{"formula": "tetragonal Ba2Ag3ZnGa4", "sg": "P-4m2", "xc": "r²SCAN", "interband ε2 (0.5 eV)": 68, "interband ε2 (0.75 eV)": 35, "interband ε2 (1 eV)": 35, "interband ε2 (1.25 eV)": 30, "interband ε2 (1.5 eV)": 27, "interband ε2 (2 eV)": 15}
{"formula": "rhombohedral La8P3Se5", "sg": "R-3m", "xc": "r2SCAN+rVV10", "interband ε2 (0.5 eV)": 27, "interband ε2 (0.75 eV)": 9.3, "interband ε2 (1 eV)": 3.1, "interband ε2 (1.25 eV)": 1.5, "interband ε2 (1.5 eV)": 0.97, "interband ε2 (2 eV)": 1.1}
{"formula": "tetragonal Mn3Co", "sg": "P4/mmm", "xc": "r²SCAN", "interband ε2 (3 eV)": 21, "interband ε2 (5 eV)": 7.4}
{"formula": "Ba2Au3ZnBi4", "sg": "P-4m2", "xc": "r2SCAN+rVV10", "interband ε2 (0.5 eV)": 45, "interband ε2 (0.75 eV)": 27, "interband ε2 (1 eV)": 18, "interband ε2 (1.25 eV)": 20, "interband ε2 (1.5 eV)": 20, "interband ε2 (2 eV)": 17}
{"formula": "Mg3Ag2Ga4", "sg": "C2/m", "xc": "r²SCAN", "interband ε2 (3 eV)": 15, "interband ε2 (5 eV)": 2.9}
{"formula": "Ru2TaGe", "sg": "I4/mmm", "xc": "r²SCAN", "interband ε2 (0.5 eV)": 1.9, "interband ε2 (0.75 eV)": 2.7, "interband ε2 (1 eV)": 5.7, "interband ε2 (1.25 eV)": 7.0, "interband ε2 (1.5 eV)": 13, "interband ε2 (2 eV)": 20}
{"formula": "tetragonal HfTaC2", "sg": "P4/mmm", "xc": "r²SCAN", "interband ε2 (0.5 eV)": 12, "interband ε2 (0.75 eV)": 10, "interband ε2 (1 eV)": 7.1, "interband ε2 (1.25 eV)": 5.8, "interband ε2 (1.5 eV)": 4.9, "interband ε2 (2 eV)": 4.8}
{"formula": "tetragonal Y4Ag3Al", "sg": "P4/mmm", "xc": "r²SCAN", "interband ε2 (3 eV)": 8.9, "interband ε2 (5 eV)": 4.6}
{"formula": "Zr2Pd3In", "sg": "P-3m1", "xc": "r²SCAN", "interband ε2 (0.5 eV)": 96, "interband ε2 (0.75 eV)": 61, "interband ε2 (1 eV)": 34, "interband ε2 (1.25 eV)": 20, "interband ε2 (1.5 eV)": 17, "interband ε2 (2 eV)": 12}
{"formula": "tetragonal Sr2PdCu4Sb3", "sg": "P-4m2", "xc": "r²SCAN", "interband ε2 (0.5 eV)": 32, "interband ε2 (0.75 eV)": 13, "interband ε2 (1 eV)": 12, "interband ε2 (1.25 eV)": 15, "interband ε2 (1.5 eV)": 18, "interband ε2 (2 eV)": 17}
{"formula": "tetragonal Sr2MgRh4Sn3", "sg": "P-4m2", "xc": "r²SCAN", "interband ε2 (3 eV)": 7.7, "interband ε2 (5 eV)": 4.2}
{"formula": "tetragonal Y2Rh5Sb2", "sg": "P4/mmm", "xc": "r²SCAN", "interband ε2 (0.5 eV)": 56, "interband ε2 (0.75 eV)": 41, "interband ε2 (1 eV)": 48, "interband ε2 (1.25 eV)": 36, "interband ε2 (1.5 eV)": 34, "interband ε2 (2 eV)": 22}
{"formula": "tetragonal V5Ru4Rh", "sg": "P4/mmm", "xc": "r²SCAN", "interband ε2 (3 eV)": 33, "interband ε2 (5 eV)": 12}
{"formula": "tetragonal Ag4InGa4", "sg": "P4_2/nmc", "xc": "r²SCAN", "interband ε2 (3 eV)": 11, "interband ε2 (5 eV)": 3.5}
{"formula": "Sc6Ge2Se3S", "sg": "C2/m", "xc": "r²SCAN", "interband ε2 (0.5 eV)": 6.5, "interband ε2 (0.75 eV)": 6.2, "interband ε2 (1 eV)": 6.1, "interband ε2 (1.25 eV)": 8.6, "interband ε2 (1.5 eV)": 10, "interband ε2 (2 eV)": 12}
{"formula": "tetragonal Pt12Ga3Ge", "sg": "P4/mmm", "xc": "r²SCAN", "interband ε2 (0.5 eV)": 9.2, "interband ε2 (0.75 eV)": 15, "interband ε2 (1 eV)": 24, "interband ε2 (1.25 eV)": 29, "interband ε2 (1.5 eV)": 30, "interband ε2 (2 eV)": 45}